First-principles data

Calculations on the (100) face of TaNbN (No. 129) (7.8 Å film) with LDA (remark: doubtful: it includes the strain energy of another functional's geometry) yield a surface energy of 3.02 J/m2.